{"compound": "Zr6C", "space_group": "P-31m", "method": "AM05", "remark": "doubtful: it includes the strain energy of another functional's geometry", "formation energy per atom [eV per atom]": -0.2}
{"compound": "TiAuAl2", "space_group": "P4/mmm", "method": "r2SCAN", "formation energy per atom [eV per atom]": -0.5}
{"compound": "KNaLiP", "space_group": "R3m", "method": "PBEsol", "formation energy per atom [eV per atom]": -0.4}
{"compound": "Ge3P4", "space_group": "P-43m", "method": "LDA", "formation energy per atom [eV per atom]": 0.0}
{"compound": "Sn3S2Se2Te2", "space_group": "P3m1", "method": "r2SCAN", "remark": "doubtful: it includes the strain energy of another functional's geometry", "formation energy per atom [eV per atom]": -0.3}
{"compound": "La2PdCuGe2", "space_group": "P-6m2", "method": "LAK", "formation energy per atom [eV per atom]": -0.8}
{"compound": "Mg2CdZnSe2S2", "space_group": "Amm2", "method": "HSE06", "formation energy per atom [eV per atom]": -1.1}
{"compound": "WNbCSi", "space_group": "Pmm2", "method": "MS0", "formation energy per atom [eV per atom]": 0.1}